Computed values

At the LDA on PBEsol geometries level, randomly placed Sb atoms on Ru sites in Ru (P63/mmc) (3.1 per 100 lattice sites) shows a N(EF) of 0.80 states/(eV atom).
At the G0W0@ωB97X-D3(BJ)//ωB97X-D3(BJ) level, gaseous B(NMe2)2 (name: bis(dimethylamido)boron) (remark: not checked against measurements) shows a BE of occupied level 7 (levels counted from the highest, degeneracies grouped) of 13.2 eV, a BE of occupied level 8 (levels counted from the highest, degeneracies grouped) of 13.9 eV, a BE of occupied level 9 (levels counted from the highest, degeneracies grouped) of 15.0 eV, a BE of occupied level 10 (levels counted from the highest, degeneracies grouped) of 15.5 eV, a BE of occupied level 11 (levels counted from the highest, degeneracies grouped) of 15.7 eV and a BE of occupied level 12 (levels counted from the highest, degeneracies grouped) of 16.2 eV.
According to r2SCAN-D4//ωB97X-D3(BJ), gaseous CrCp(CO)2(NO) (name: dicarbonyl(cyclopentadienyl)(nitrosyl)chromium) (remark: not checked against measurements; the double hybrid and the other functionals disagree) has a vertical IP of 7.68 eV, an adiabatic ionization potential of 7.54 eV and an adiabatic electron affinity (EA_a) of 0.83 eV.
According to r2SCAN with semicore states, a Ga atom (bonded to 4 O at 1.82 to 1.92 Å) in a-Ga-Zn-O (cation ratio Ga:Zn = 1:2) (defect-free, quenched sample 3) (remark: such values missed their lab check; a learned potential made the glass) has a ⁷¹Ga QCC (C_Q) of 23.5 MHz.